First-principles data

Crystal	Space group	Theory	Remark	Electron band mass [m_0]
CsZnScF6	No. 149	DFT (r2SCAN)	-	0.71
Sr2MgB2S6	No. 12	DFT (PBEsol)	-	0.81
InGa3Al2N6	No. 156	r²SCAN+D4	-	0.23
AlNbO4 (aluminium niobate)	No. 13	mBJ	-	1.73
MgLa2SiO6	No. 12	rVV10	-	0.72
Na2Ga2S3Se	No. 5	r²SCAN+rVV10	-	0.29
FrAgO2	No. 63	DFT (r2SCAN)	doubtful	1.59
ZnTa2O6	Imm2	hybrid DFT (HSE06)	doubtful	0.79
Be2Zn2Te3Se	No. 5	DFT (PBEsol)	-	0.27
InAl3P2Sb2	No. 156	HISS	-	0.23
Mg4ZnS3Se2	No. 8	DFT (PBEsol)	-	0.21
SrTiIrIn	No. 216	N12	doubtful	1.30